When a Zn atom (bonded to 3 O at 1.85 to 1.99 Å; 3.9 Å from the defect's centre; 0.4 Å into the amorphous InGaZnO4 from the interface) at N on O's site with added H (charge +6; 3.7 Å into the amorphous InGaZnO4 from the interface) in a stack of bilayer of a-Al2O3 on top of a-InGaZnO4 is calculated with PBEsol ΔSCF on HSE06 geometries (remark: atoms' shifts narrowly missed their lab check; one small model of the interface; includes a wider rearrangement of the stack; an unsure alignment; atoms move off their sites), the change in the same atom's Zn 2p binding energy on introducing the defect is 2.09 eV, the initial-state component of the Zn 2p CLS vs. the same atom in the defect-free cell is 2.20 eV and the final-state relaxation contribution to the Zn 2p BE shift vs. the same atom with no defect is -0.11 eV. We ran HSE06 ΔSCF on r2SCAN geometries on a Zn atom (neighbours O at 1.95, 1.97, 2.00 and 2.04 Å; nearest metal Ga at 3.04 Å; 2.01 Å from the defect) at an O vacancy (charge +2; the missing O was bonded to 2 Ga and 1 Zn; nearest metals Ga at 1.6 Å, Ga at 2.0 Å, Zn at 2.0 Å, Zn at 3.0 Å and Zn at 3.4 Å) in amorphous gallium zinc oxide with an atomic Ga:Zn ratio of 1:1 (remark: not checked against measurements; a learned potential made the glass; includes a lasting rearrangement of the glass; without the cell's charged background, about 0.2 eV higher per unit of positive charge) and found that its Zn 2p binding energy relative to the average for zinc in the defect-free film is -0.02 eV. We ran LAK ΔSCF on r2SCAN geometries on a Zn atom (neighbours O at 1.93, 1.93, 1.95 and 2.07 Å; nearest metal Zn at 2.71 Å; 2.78 Å from the defect) at interstitial H (charge +1; as a hydroxyl; nearest metals In at 2.7 Å, In at 2.8 Å, Zn at 2.8 Å, Zn at 2.8 Å and Ga at 3.1 Å) in a-InGaZnO (In:Ga:Zn = 2:1:3) (remark: not checked against measurements; a learned potential made the glass; includes a lasting rearrangement of the glass; without the cell's charged background, about 0.2 eV higher per unit of positive charge) and found that its Zn 2p binding energy relative to the average for zinc in the defect-free film is 0.03 eV. We ran LAK ΔSCF on r2SCAN geometries on a Zn atom (with a share of the trapped electrons; neighbours O at 1.95, 2.00 and 2.27 Å; nearest metal Ga at 2.35 Å; 2.57 Å from the defect) at interstitial H (charge -1; as a hydroxyl; nearest metals Zn at 2.6 Å, In at 2.7 Å, Ga at 3.4 Å, Ga at 3.5 Å and Zn at 3.6 Å) in low-density non-crystalline InGaZnO4 (mass density 5.24 g/cm³) (remark: not checked against measurements; a learned potential made the glass; metals trap two of the electrons, and in HSE06 such forms are almost never as stable as charge +1; includes a lasting rearrangement of the glass; without the cell's charged background, about 0.2 eV higher per unit of positive charge) and found that its Zn 2p binding energy relative to the average for zinc in the defect-free film is 0.30 eV.